Computed values

[r2SCAN with spin–orbit coupling] cubic perovskite rubidium lead fluoride, holes: highest power factor over relaxation time (300 K) = 2.3 ×10¹⁰ W/(m K² s), highest power factor over relaxation time (600 K) = 6.5 ×10¹⁰ W/(m K² s), highest power factor over relaxation time (900 K) = 12 ×10¹⁰ W/(m K² s)